Simulation summary

GaAs(110) + 0.7 O/nm² (adsorbed on the bare surface), removal of one surface atom as Ga(g), in-plane supercell area: 1.35 nm2 | r²SCAN+rVV10 (remark: not checked against measurements; a rebuilt layer, which a real surface needn't reach; an upper bound) | ΔE_rem (minimum over sites found, any ligands supplied by the surface): 5.05 eV
HfN(100) + 29.4 F/nm² (adsorbed on the bare surface), removal of one surface atom as NF3(g), in-plane supercell area: 0.81 nm2 | rev-vdW-DF2//r²SCAN+rVV10 (remark: not checked against measurements; a rebuilt layer, which a real surface needn't reach; an upper bound; its electronic state is in doubt; the slab may be too thin) | ΔE_rem (minimum over sites found, any ligands supplied by the surface): 12.57 eV
initially bare α-Al2O3(1-102), after replacing 4.1 O per nm² by 2 F each, removal of one surface atom as AlF3(g), 1.22 nm² cell | r²SCAN+rVV10 (remark: not checked against measurements; a rebuilt layer, which a real surface needn't reach; an upper bound) | ΔE_rem (minimum over sites found, any ligands supplied by the surface): 4.66 eV
initially bare Si(111)-(2×2) adatom–rest-atom surface after adsorption of 0.7 HCl per nm², removal of one surface atom as SiCl(g), in-plane supercell area: 1.53 nm2 | rev-vdW-DF2//r²SCAN+rVV10 (remark: not checked against measurements; a rebuilt layer, which a real surface needn't reach; an upper bound) | ΔE_rem (minimum over sites found, any ligands supplied by the surface): 5.94 eV
originally adsorbate-free Ge(100) with buckled dimer rows in p(2×2) order, with 9.4 N nm⁻² added by adsorption, removal of one surface atom as Ge(g), in-plane supercell area: 1.28 nm2 | rev-vdW-DF2//r²SCAN+rVV10 (remark: not checked against measurements; a rebuilt layer, which a real surface needn't reach; an upper bound) | ΔE_rem (minimum over sites found, any ligands supplied by the surface): 5.41 eV
initially pristine α-MoO₃(010) with HCl adsorbed at 3.1 nm⁻², removal of one surface atom as H2O(g), in-plane supercell area: 1.29 nm2 | RPBE//r²SCAN+rVV10 (remark: not checked against measurements; a rebuilt layer, which a real surface needn't reach; an upper bound; the slab may be too thin) | ΔE_rem (minimum over sites found, any ligands supplied by the surface): 0.42 eV
initially bare Pd(111), after adsorbing 15.3 F per nm², removal of one surface atom as Pd(g), 0.79 nm² cell | r²SCAN+rVV10 (remark: not checked against measurements; a rebuilt layer, which a real surface needn't reach; an upper bound; its electronic state is in doubt; r2SCAN+rVV10's magnetism here may be an artefact) | ΔE_rem (minimum over sites found, any ligands supplied by the surface): 4.69 eV
initially bare Nb(110), after adsorbing 4.3 Br per nm², removal of one surface atom as NbBr3(g), 0.92 nm² cell | r²SCAN+rVV10 (remark: not checked against measurements; an upper bound) | ΔE_rem (minimum over sites found, any ligands supplied by the surface): 9.40 eV
9.8 Cl atoms nm⁻² on initially bare Si₀.₅Ge₀.₅(100) with p(2×2) buckled dimers, removal of one surface atom as SiCl4(g), in-plane supercell area: 1.23 nm2 | RPBE//r²SCAN+rVV10 (remark: not checked against measurements; a rebuilt layer, which a real surface needn't reach; an upper bound; one random arrangement of the alloy) | ΔE_rem (minimum over sites found, any ligands supplied by the surface): -0.33 eV
initially clean, unterminated 4H-SiC(11-20) after adsorbing 29.8 nm⁻² of H, removal of one surface atom as SiH4(g), in-plane supercell area: 1.07 nm2 | HSE06//r²SCAN+rVV10 (remark: not checked against measurements; a rebuilt layer, which a real surface needn't reach; an upper bound) | ΔE_rem (minimum over sites found, any ligands supplied by the surface): 2.23 eV
initially bare ZrN(100), after adsorbing 14.3 O per nm², removal of one surface atom as NO(g), 0.84 nm² cell | r²SCAN+rVV10 (remark: not checked against measurements; a rebuilt layer, which a real surface needn't reach; an upper bound; the slab may be too thin) | ΔE_rem (minimum over sites found, any ligands supplied by the surface): 7.16 eV
diamond(111), with one H on each top C atom, after replacing 4.6 H per nm² by F, removal of one surface atom as CF4(g), in-plane supercell area: 0.88 nm2 | HSE06//r²SCAN+rVV10 (remark: not checked against measurements; an upper bound) | ΔE_rem (minimum over sites found, any ligands supplied by the surface): 10.21 eV